* Cs₂PtS₂ in No. 71: hybrid DFT (HSE06) cell volume per atom 29 Å^3/atom
* WCdInF₆ in No. 149: hybrid DFT (HSE06) (remark: doubtful: the cells may be in different spin or electronic states, so their differences needn't come from the stated change) cell volume per atom 23 Å^3/atom